compound	system	functional	remark	¹¹⁵In isotropic hyperfine coupling constant [MHz]	weakest principal hyperfine coupling to the indium-115 nucleus [MHz]	intermediate-magnitude principal value of the ¹¹⁵In hyperfine tensor [MHz]	¹¹⁵In hyperfine interaction along the principal axis of strongest coupling [MHz]
amorphous InGaZnO4	In atom (neighbours O at 2.09, 2.11, 2.17, 2.19 and 2.24 Å; nearest metal Ga at 2.93 Å; 2.75 Å from the defect) at interstitial H (charge 0; as H on metal; nearest metals Zn at 1.7 Å, Ga at 2.4 Å, In at 2.7 Å, Zn at 2.8 Å and Ga at 2.9 Å)	HSE06 on r2SCAN geometries	a learned potential made the glass; the structure isn't a minimum in HSE06; this method's Ga and In couplings were 30 to 70% too small in two measured radicals; the isotropic part lacks core polarization; this form is never the stable one in HSE06	-53.6	-51.9	-52.7	-56.3